{"compound": "monoclinic HfO2", "space_group": "P21/c", "system": "N on O's site next to S on O's site, charge -1, on the O site with 3 Hf at 2.04 to 2.14 Å and the O site with 4 Hf at 2.14 to 2.25 Å", "method": "r²SCAN", "Bader effective charge of an individual Hf atom at a distance of 3.3 Å from the defect center [e]": 2.54, "Bader effective charge of an individual Hf atom at a distance of 3.6 Å from the defect center [e]": 2.59, "mean Bader charge on the 2 O atoms in the lower-valued of 2 groups at 3.7 Å from the defect centre [e]": -1.35, "partial charge q from Bader analysis of one O atom 3.7 Å away from the defect center, the higher in signed value of 2 types there [e]": -1.29, "avg. Bader charge (3 O sites, 3.9 Å from defect center) [e]": -1.33, "Bader effective charge of an individual O atom at a distance of 5.3 Å from the defect center [e]": -1.30}